Simulation summary

| Compound | Space group | System | Functional | Remark | Result |
|---|---|---|---|---|---|
| a-InGaZnO4 | - | O atom (bonded to 2 In, 1 Ga and 1 Zn; to 3 In and 1 Ga without the defect; 2.31 Å from the defect) at an O vacancy (charge +2; the missing O was bonded to 1 In and 3 Zn; nearest metals Zn at 2.0 Å, In at 2.2 Å, Zn at 2.4 Å, Zn at 2.7 Å and Zn at 3.3 Å) | HSE06 on r2SCAN geometries | such values missed their lab check; a learned potential made the glass; includes a lasting rearrangement of the glass | quadrupole coupling C_Q of ¹⁷O -2.75 MHz |
| the gas-phase dissociative electron attachment e⁻ + MoO2FCl → MoO2F + Cl⁻ | - | - | B2GP-PLYP-D3(BJ)//ωB97X-D3(BJ) | not checked against measurements | thermochemical threshold energy at 0 K 0.88 eV |
| M-phase (P21/c) HfO2 (011) film with 8 layers of metal ions and vacuum on both sides | - | with 1 H2O taken up on each face per 37 Å² cell | one-shot HSE06 on r2SCAN+rVV10 orbitals and geometries | the same calculation in r2SCAN+rVV10 missed its lab check | surface energy (mean of both faces, relative to the crystal and free H2O at 0 K) 0.7 J/m²; energy change from the bare film (per H2O taken up, negative if favorable) -2.237 eV |
| Pd2 cluster adsorbed on graphene | - | lowest form found, unreacted with the surface | DFT (PBEsol) | the same calculation in r2SCAN+rVV10 missed its lab check | binding energy per atom against isolated adatoms (positive if bound) 0.32 eV; energy to detach one atom as an isolated adatom 0.65 eV; energy per atom relative to the bulk metal 2.58 eV; binding energy per atom against free atoms (positive if bound) 1.86 eV |
| atomic H adsorbed on Ir(111) precovered with 5.6 CO per nm² | - | 1.61 nm² cell | r2SCAN+rVV10//rev-vdW-DF2 | the same calculation in rev-vdW-DF2 missed its lab check on clean surfaces | formation energy (against H2(g)) -0.55 eV |
| amorphous In-Ga-Zn-O (In:Ga:Zn = 1:2:1) | - | O atom (bonded to 3 Ga at 1.86 to 1.89 Å), defect-free, quenched sample 4 | r2SCAN with semicore states | such values missed their lab check; a learned potential made the glass | quadrupole coupling C_Q of ¹⁷O 6.06 MHz |
| Ni impurity at the bcc-Mo Σ19(116)[1-10] STGB | - | one solute atom per 0.61 nm² | r2SCAN meta-GGA | only its sign was checked against measurements | Rice-Wang change in the work of separation per solute atom (negative if embrittling) (solute at its most stable site on either fracture surface) 0.02 eV; change in the work of separation per area (solute at its most stable site on either fracture surface) 0.01 J/m² |
| decomposition of surface-bound HCOOH to surface-bound CHOH and O on Rh(111) with 9.9 coadsorbed CO per nm² | - | 1.01 nm² cell | rev-vdW-DF2 | the barrier may be too high, as the path starts above the reactants' lowest state | O-C distance in the transition state (breaking bond) 1.97 Å; magnitude of the transition state's imaginary frequency (rigid slab) 308 cm-1; net Bader charge on the adsorbate in the transition state -0.31 e; zero-point correction to the forward barrier -0.06 eV |
| isolated Cu adatom on Ta(110) whose top layer contains Ti at a fraction of 1/4 | - | - | transition-state theory on RPBE with PBEsol's prefactor | not checked against measurements; the added element's arrangement is assumed | rate per path of hopping in the easiest direction (25 °C) 5.8e+06 s⁻¹; rate per path of hopping in the easiest direction (100 °C) 7.2e+07 s⁻¹; rate per path of hopping in the easiest direction (250 °C) 1.3e+09 s⁻¹; rate per path of hopping in the easiest direction (400 °C) 6.3e+09 s⁻¹ |
| bare NiAl(110) | - | C atom (in a molecule with no bond to the surface; bonded to 2 H and 2 C; one of 2 alike) of intact adsorbed Ru(EtCp)2, coverage 1.08 per nm² | RPBE ΔSCF on r2SCAN+rVV10 geometries | its lab check passed, but had no case like this; the hole is probably overscreened in this small cell | core-level C 1s binding energy (from the Fermi level, calibrated to one measured line) 285.34 eV |
| hydroxylated α-Al2O3(0001) surface with 15.3 bridging OH groups per nm² | - | C atom (in C9H24HfN3; bonded to 3 H and C; one of 3 alike) of the adsorbed product of the step O-H* + Hf(NEtMe)4 → O-Hf(NEtMe)3* + HNEtMe, coverage 0.73 per nm² | r2SCAN ΔSCF on r2SCAN+rVV10 geometries | its lab check passed, but had no case like this; the product may have lower forms | core-level C 1s binding energy (from the vacuum level of the adsorbate-free surface, calibrated to one measured line) 288.68 eV |
| Ni/1T-PtSe2 monolayer with one upper-face Se monovacancy (one Ni atom, no substrate) | - | where it lands from above | r2SCAN+rVV10 | this method missed its lab check | height above the sheet's mid-plane 1.17 Å |
| the gas-phase dissociation AlMe3 → AlMe2 + CH3 | - | - | r2SCAN-D4//ωB97X-D3(BJ) | not checked against measurements | bond dissociation energy at 0 K 3.25 eV |
| Ru | P63/mmc | Ta on Ru's site at the I1 stacking fault on (0001) | r2SCAN meta-GGA | this method missed its lab check | change in the fault energy per 1% of sites (estimated for a dilute random solution) -8.8 mJ/m² |
| Ta in place of one Si atom in the top plane of the Si-terminated NiSi2(111) surface | - | Ta relaxes off the site | rev-vdW-DF2 | - | height of Ta above the clean surface's top atoms -2.15 Å; displacement of Ta from the lattice site 2.15 Å; distance from Ta to the nearest Si 2.51 Å; distance from Ta to the nearest Ni 2.75 Å; Bader charge of Ta 0.86 e; largest displacement of a host atom 0.38 Å |
| Si(110) with H termination away from the reaction site | - | reaction GeH3* + H* → GeH2* + H2(g) (elimination from an adsorbed fragment; the group's H leaves with the other site's H) at two bonded surface atoms (Si-GeH3 and Si-H), 1.25 nm² cell | r2SCAN+rVV10 | not checked against measurements; may be too high, as the path was followed without spin; the path's product lies well above the lowest | reverse barrier (from the adsorbed products) 0.11 eV |
| MgO | Fm-3m | vacancy of Mg, charge +2, spin 2, about D4h symmetry, nucleus: O with 5 Mg at 2.07 to 2.10 Å, 3.0 Å from the atom with the most spin, mean of 2 alike | PBEsol on HSE06 geometries | HSE06, which gave the structure, may spread the hole too far; not a gapped ground state in this method | isotropic ¹⁷O hyperfine coupling a -3.37 MHz; axial ¹⁷O hyperfine coupling b (A∥ = a + 2b) -6.16 MHz; quadrupole coupling eQVzz/h of ¹⁷O -2.07 MHz; net spin on the atom (in its Voronoi cell) 0.270 electrons |
| amorphous Al2O3 between TiN(001) electrodes with 5.2 more O per nm² | - | O atom (bonded to 3 Al at 1.78 to 1.82 Å; 2.7 Å from the defect's centre; 3.8 Å into the amorphous Al2O3 from the electrode's outer plane) at an O vacancy (3.9 Å into the amorphous Al2O3 from the electrode's outer plane) in a stack | PBEsol ΔSCF on r2SCAN geometries | atoms' shifts narrowly missed their lab check; one small model of the interface; the stack has a lower, rebuilt form | core-level O 1s binding-energy shift (relative to the same atom without the defect) 0.68 eV; initial-state part of the O 1s shift (relative to the same atom without the defect) 0.62 eV; final-state (screening) part of the O 1s shift (relative to the same atom without the defect) 0.06 eV |
| gaseous Ta(NMe2)2 | - | name: bis(dimethylamido)tantalum | B2GP-PLYP-D3(BJ)//ωB97X-D3(BJ) | not checked against measurements; spin-contaminated | adiabatic electron affinity -0.05 eV; anion vertical detachment energy 0.27 eV |
| Cl-covered Ge(110) | - | reaction GeH4(g) + Cl* → GeH3* + HCl(g) (exchange with a surface group; the two bonds swap partners) at a surface Ge atom, 1.36 nm² cell | rev-vdW-DF2//r2SCAN+rVV10 | not checked against measurements; includes a rearrangement after desorption; includes the strain of a crowded layer | overall barrier (largest rise from any state to a later one, desorption included) 2.25 eV |
| 3-layer stack of BN in Ab Ca Ac stacking | - | sites lettered from the bottom, anions in capitals | DFT-LDA | not checked against measurements; the LDA lacks long-range dispersion | interlayer binding energy (per interface) 10.19 meV/Å² |
| aqueous oxidation of the Ge-Ge bond of GeH2(GeH3)-GeH3 (a cluster model of germanium) by peracetic acid with HF | - | 3 further explicit waters, etchant at 1 mol/L, its parts already together, one-step oxidation | ωB97M-V/C-PCM//B3LYP-D4 | this method missed its lab check | Gibbs energy of the reactant complex relative to the separated reactants (25 °C) 44.0 kJ/mol; Gibbs energy of the product complex relative to the separated reactants (25 °C) -333.0 kJ/mol |
| rutile-phase TiO2 containing 1 Al in place of Ti and 1 F in place of O per 8 formula units | - | lowest arrangement found, stress-free, space group Cm, the ideal rutile cell's axes a ≤ b | DFT-LDA | the same calculation in r2SCAN+rVV10 missed its lab check; undoped rutile TiO2 comes out much too soft | soft-mode frequency along a 67 cm-1; soft-mode frequency along b 67 cm-1; soft-mode frequency along c 122 cm-1; soft-mode share of the ionic permittivity along a 0.18; soft-mode share of the ionic permittivity along b 0.18; soft-mode share of the ionic permittivity along c 0.62 |
| reactant complex of the gas-phase reaction CH3C(O)OH + SiH(NH2)3 → H2 + Si(NH2)3(OC(O)(CH3)) | - | singlet; second reactant: a molecular model of a hydride on nitride; surface modeled: silicon nitride | ωB97M-V//ωB97X-D3(BJ) | not checked against measurements | enthalpy at 298 K relative to the separated reactants -43.1 kJ/mol |
| gas-phase ion-pair formation e⁻ + InMe2(OtBu) → InMe2⁺ + OtBu⁻ + e⁻ | - | - | r2SCAN-D4//ωB97X-D3(BJ) | not checked against measurements | thermochemical threshold energy at 0 K 7.45 eV |
| aqueous-phase oxidation of SiH2(OH)-SiH2OH (a model cluster for silicon) by HO2⁻ at the Si-Si bond | - | 3 further explicit waters, etchant at 1 mol/L, multistep oxidation | r2SCAN-D4/SMD//B3LYP-D4 | this method missed its lab check | Gibbs energy barrier at 25 °C (largest rise from the reactants or any minimum reached first) 30.7 kJ/mol; log10 of the Eyring rate per bond in s⁻¹ (25 °C, 1 mol/L of etchant) 7.4 |
| BH2 on Ni(111) | - | - | r2SCAN+rVV10//rev-vdW-DF2 | the same calculation in rev-vdW-DF2 missed its lab check | formation energy (against BH3(g) and H2(g)) -1.86 eV |
| quartz (silica) | P3_221, no. 154 | magnesium-hydrogen pair (Mg_Si–H_i), charge 0, spin 1/2, about C1 symmetry, nucleus: O with 2 Si at 1.61 to 1.62 Å, 5.06 Å from the atom with the most spin | PBEsol on HSE06 geometries | - | isotropic ¹⁷O hyperfine coupling a -4.76 MHz; axial ¹⁷O hyperfine coupling b (A∥ = a + 2b) -8.76 MHz; quadrupole coupling eQVzz/h of ¹⁷O -4.74 MHz; net spin on the atom (in its Voronoi cell) 0.052 electrons |
| regular Si-O bond near the interface of SiO2 on Si0.75Ge0.25(001) strained to Si | - | 0.8 Å into the amorphous SiO2 from interface 1, total charge 0, reaction: Si-O + H2 → Si-H + H-O | HSE06 hybrid DFT | one path at one site in one model; not checked against measurements | energy of the initial state relative to the neutral site alone and H2 in the gas 0.03 eV; energy of the transition state relative to the neutral site alone and H2 in the gas 3.02 eV; energy of the final state relative to the neutral site alone and H2 in the gas 2.31 eV |
| breakdown of CCHCCHC already adsorbed on cobalt (0001) into CCHC* and CHC* | - | - | harmonic transition-state theory on r2SCAN+rVV10//rev-vdW-DF2 | the same calculation in rev-vdW-DF2 missed its lab check on barriers; its magnetic state may differ from rev-vdW-DF2's; the barrier may be too low, as DFT didn't follow the whole path | log10 of the forward rate constant in s⁻¹ (200 °C) 1.5; log10 of the forward rate constant in s⁻¹ (300 °C) 3.6; log10 of the forward rate constant in s⁻¹ (400 °C) 5.1; log10 of the backward rate constant in s⁻¹ (300 °C, per site at unit coverages) 4.8 |
| Pt (111), bare | - | reaction MoCp2H2 → MoH2(C5H5)* + C5H5* (MoCp2H2 = bis(cyclopentadienyl)dihydridomolybdenum), 1.07 nm² cell | RPBE//r2SCAN+rVV10 | r2SCAN+rVV10 missed its lab check on barriers; a higher saddle may lie on the way; its electronic state is in doubt; the adsorbed molecule has a nearly broken bond; the path was followed in a higher electronic state | activation barrier (from the adsorbed state) 0.31 eV |
| M-phase (P21/c) ZrO2 (001) film with 8 layers of metal ions and vacuum on both sides | - | bare | HSE06 on r2SCAN+rVV10 geometries | not checked against measurements; the k-mesh can miss a band edge | electron affinity (from the bulk band edge, mean of both faces) 3.09 eV |